Computed values

rev-vdW-DF2 run on W(C₂H₅)Cl₅ on W(110) (remark: some starts fell apart, so it may be short-lived) finished: d_min(Cl–W), adsorbate Cl to surface W = 2.48 Å, length of the W–C bond in the adsorbed state = 2.11 Å, r(C–C) within the adsorbate = 1.52 Å, longest tungsten-chlorine bond length in the adsorbate = 2.65 Å